Simulation summary

Compound & Space group & Functional & Absorption cross section per particle volume (C$_{abs}$/V) for a small sphere immersed in water, 400 to 700 nm [μm²/μm³] & Absorption cross section per particle volume (C$_{abs}$/V) for a small sphere immersed in water, 700 to 1350 nm [μm²/μm³] \\
\hline
Ti8Rh3Pd & P4/mmm & r2SCAN & 13 & 3.9 \\
Sr2FeAlO6 & P4/mmm & r2SCAN+U & 20 & 18 \\
Hf4Ir7Si6 & Im-3m & r2SCAN & 6.2 & 1.2 \\
Au$_3$Ca$_2$P & Pmm2, No. 25 & r2SCAN & 17 & 12 \\
LiRhGa2 & Fm-3m & r2SCAN & 24 & 4.0 \\
Ni6Al3Si & P21/m & r2SCAN & 24 & 7.1 \\
ZrHfSc$_2$O & P4/mmm, No. 123 & r2SCAN & 19 & 5.7 \\
Pd$_2$RhLa$_3$ & Cmmm, No. 65 & r2SCAN & 17 & 7.1 \\
SrAgAu2In & I-4m2 & r2SCAN & 33 & 4.8 \\
tetragonal EuCu$_{4}$P$_{3}$ & P4/mmm & r2SCAN & 10 & 11 \\
AgCa$_2$Si & P2$_1$/m, No. 11 & r2SCAN & 24 & 5.0 \\
Ni$_2$BaGe & Pmmn, No. 59 & r2SCAN & 23 & 5.2 \\